{"compound": "thermal ALD of Ru on Ru(0001) from Ru(PhEt)(chd), then CH3CH2I, then H2", "system": "doses: 10 Pa for 2 s then 100 Pa for 10 s then 100 Pa for 10 s, with 5 s purges, PhEt: ethylbenzene, chd: 1,3-cyclohexadiene", "method": "a mean-field microkinetic model on optB88-vdW//rev-vdW-DF2 (worse than guessing on published processes)", "remark": "this model missed its lab check; the model has no sink for the precursor's carbon, so any that stays limits growth; self-limited growth, with solid C favoured", "net Ru gain per ALD cycle at a substrate temperature of 300 °C [atoms/nm²]": 0.19, "net Ru gain per ALD cycle at a substrate temperature of 400 °C [atoms/nm²]": 0.51}